## rhombohedral ordered GeTe0.75Se0.25 (R3m, rhombohedral)
DFT (LDA) results
shear modulus (VRH average): 35.34 GPa
isotropic Young's modulus in the Voigt–Reuss–Hill (VRH) scheme: 85.48 GPa
elastic constant C11: 108.8 GPa
elastic constant C12: 21.75 GPa
elastic constant C13: 32.09 GPa
elastic constant C33: 62.21 GPa

## Ca2LaNbO6 (C2/m)
r²SCAN+D3(BJ)-ATM results
formation energy: -3.3 eV atom⁻¹

## orthorhombic Hf1 Zn5 (Cmmm, orthorhombic)
MACE-MPA-0 (machine-learned potential) results
remark: without LO-TO splitting
highest phonon wavenumber at q = 0 (without LO–TO splitting): 169 cm-1

## NiSn4 (I4/mmm)
DFT-r2SCAN results
unit-cell edge length a: 4.386 angstrom
cell parameter along the c axis: 12.30 angstrom
theoretical density: 7.487 g/cc
average nearest-neighbour interatomic distance: 2.700 angstrom
minimum first-shell distance around Sn: 2.700 angstrom
d_max from Sn to its first coordination shell: 3.150 angstrom